DFT results

With r²SCAN, we obtain for CaV2O6 (calcium metavanadate) (No. 15) an electron Fröhlich parameter α_e of 5.07, an electron-polaron binding energy E_b of 377 meV, a dimensionless Fröhlich hole–phonon coupling constant of 5.66 and a mean longitudinal optical phonon energy of 70 meV.
With r²SCAN+rVV10 and r²SCAN, we obtain for vacancy-ordered double perovskite Cs2TeBr6 (Fm-3m) an electron Fröhlich parameter α_e of 2.22, an electron-polaron binding energy E_b of 36 meV, a polaron effective mass m*_p (electron) of 0.63 m₀ and a mean longitudinal optical phonon energy of 16 meV.
Calculations on AuCaO2 (No. 12) with r²SCAN yield an electron Fröhlich parameter α_e of 1.18, an electron-polaron binding energy E_b of 48 meV, a polaron effective mass m*_p (electron) of 0.53 m₀, a dimensionless Fröhlich hole–phonon coupling constant of 1.57, a hole polaron binding energy of 63 meV and a hole polaron effective mass of 1.0 m₀.
Calculations on P2S6SbTl (No. 4) with r²SCAN+rVV10 and r²SCAN yield an electron Fröhlich parameter α_e of 2.48, an electron-polaron binding energy E_b of 50 meV, a polaron effective mass m*_p (electron) of 1.6 m₀ and a mean longitudinal optical phonon energy of 20 meV.